Computed values

Calculations on the etch step (*O)3Si(OH) + H2O(g) → (*O)2Si(OH)2 + *OH (H2O breaking the Si-O back bond) on amorphous SiO2 with 2.1 OSiMe3 and 2.1 OH per nm² (at the Si that starts bonded to O at 1.60, O at 1.61, O at 1.62 and O at 1.65 Å, whose 1.65 Å bond breaks, 1.45 nm² cell) with RPBE//r2SCAN+rVV10 (remark: r2SCAN+rVV10 missed its lab check on barriers; a higher saddle may lie on the way; one patch of a glass that a learned potential made; one site of one small amorphous model) yield an activation barrier (from the adsorbed state) of 1.41 eV, a transition-state energy (relative to the separated reactants) of 1.41 eV and a reverse barrier of 1.26 eV.
With HSE06-D3(BJ)//r2SCAN+rVV10, we obtain for the etch step (*Si)2(*SiCl)SnCl + HCl(g) → (*Si)2SnCl2 + *SiHCl (HCl breaking the Sn-Si dimer bond; Sn in place of the reacting Si atom) on Cl/Si(100)-(2×1) with Cl-Si-Si-Cl dimers (A_cell = 1.18 nm²) (remark: r2SCAN+rVV10 missed its lab check on barriers) an activation barrier (from the adsorbed state) of 1.77 eV, a transition-state energy (relative to the separated reactants) of 1.56 eV and a reverse barrier of 1.36 eV.